DFT results

With r2SCAN, we obtain for Mg4AgZn in I422 a ⟨q_Bader⟩(Mg) of 1.17 e, a ⟨q_Bader⟩(Ag) of -2.60 e and a ⟨q_Bader⟩(Zn) of -2.07 e. Calculations on MnCu6Zn5 in Immm with r2SCAN yield a Mn-site Vzz of 0.60 ×10²¹ V/m², a (Vxx − Vyy)/Vzz at the Mn site of 0.08, a Mn quadrupolar coupling constant CQ (absolute value) of 4.76 MHz and a maximum manganese nuclear quadrupole resonance (NQR) frequency of 1.43 MHz. Calculations on NaTbF4 in I41/amd with r2SCAN shifted to the HSE06 gap (remark: 4f levels left out) yield an absorption threshold for vertical transitions at α = 1 μm⁻¹ of 9.63 eV, a computed absorption onset relative to the band gap of 0.41 eV, an absorption threshold for vertical transitions at α = 10 μm⁻¹ of 10.05 eV, a coefficient of direct absorption for 589 nm light of 0.00 per μm and an ideal solar conversion efficiency of a 0.5 micron thick PV cell without phonon-assisted absorption of 0.0 %. Calculations on C16H20MnN8O6 in P-1 with r2SCAN+rVV10 yield a B0 of 22 GPa. With r2SCAN+rVV10, we obtain for AgSbSe in Pnma an E_f of -0.09 eV atom⁻¹. Calculations on AcRhRuO6 in P312 with HSE06 yield a computed band gap Eg of 1.33 eV. With r2SCAN+rVV10, we obtain for Tl2CuICl3 in Immm a volume of 29.0 Å³/atom. With r2SCAN+rVV10, we obtain for RbYGeS4 in P21/m (remark: elastically unstable) a crystal density of 3.46 g cm⁻³. With r2SCAN, we obtain for CaAu2 in P63/mmc an absorptive part of the interband relative permittivity at 0.5 eV of 11, an absorptive part of the interband relative permittivity at 0.75 eV of 7.6, an absorptive part of the interband relative permittivity at 1 eV of 16, an absorptive part of the interband relative permittivity at 1.25 eV of 7.5, an absorptive part of the interband relative permittivity at 1.5 eV of 7.6 and an absorptive part of the interband relative permittivity at 2 eV of 13. With r2SCAN, we obtain for Na3Mg2F7 in I4/mmm a r2SCAN band gap before spin-orbit correction of 6.92 eV. Calculations on URuGa in P-62m with r2SCAN yield an unscreened Drude ħω_p of 2.52 eV, a minimum Drude plasma frequency over polarization directions of 2.45 eV, a lowest volume plasmon energy Ep of 15.65 eV, a solar absorptance αs (opaque) of 40 %, a T_vis of a 10 nm film of 17 % and a bandwidth of hyperbolic dispersion of 0.00 eV. Calculations on K4In2Si8O21 in P21/c with r2SCAN yield an electron effective mass at 3° from the normal to the ab plane of 0.52 m_e, an electron effective mass along b of 0.53 m_e and an effective mass mn* for electrons 3° away from the a axis of 0.56 m_e. With r2SCAN, we obtain for Y2RhPt9 in P4/mmm an E_f of -0.67 eV atom⁻¹. With r2SCAN+rVV10, we obtain for La2Pd2Te in P4/mbm a shortest Pd–Pd bond length of 2.73 angstrom, a nearest-neighbour La–Pd distance of 2.97 angstrom and a nearest-neighbour Pd–Te distance of 3.14 angstrom. Calculations on Na3Y2MoO6 in C2/m with r2SCAN+U yield an energy above the ground-state hull of 22 meV/atom and a crystal density of 4.64 g cm⁻³. With HSE06, we obtain for Cu2MnGaSe4 in I-42m a computed single-spin-channel band gap of 2.38 eV.